Simulation summary

Compound	Functional	Remark	E_v(BaZnOS) - E_v(KDyS2) [eV]	E_c(BaZnOS) - E_c(KDyS2) [eV]
BaZnOS(011) (Cmcm)/KDyS2(0001) (R-3m) heterointerface	r²SCAN+rVV10 with HSE06 band edges	4f levels left out	-0.46	-0.24